At the r2SCAN ΔSCF on r2SCAN+rVV10 geometries level, a surface Al atom (bonded to 9 Al, and to B of the adsorbate; level with the adsorbate-free surface's top heavy atom; one of 2 alike) beside the adsorbed product of the step BCl3 → BCl2* + Cl* on bare Al(111) slab (adsorbed at an areal density of 0.91/nm²) (remark: its lab check passed, but had no case like this; the product may have lower forms) shows an Al 2p3/2 core-level binding energy relative to EF (calibrated against one experimental peak) of 72.39 eV, an Al 2p3/2 BE shift from the substrate signal of -0.26 eV, an initial-state part of BE(Al 2p3/2) − BE(substrate Al 2p3/2) of -0.30 eV and an Al 2p3/2 final-state shift vs. the substrate line of 0.04 eV.